First-principles data

Task: estimate the PET-MAD-S 1.6 (machine-learned potential) result for the Al-Nb-Mo-W compound AlNb$_{2}$Mo$_{2}$W (space group Cm, No. 8).
Answer: bulk elastic modulus 175 GPa